Computed values

We ran DFT (r2SCAN) on NdNi₂P₂ (space group #139) and found that its DOS near E_F (about ±0.4 eV) is 0.525 states/eV per atom, its spin polarization near E_F is 28.75 % and its largest local spin magnetic moment μ_spin is 2.743 Bohr magnetons.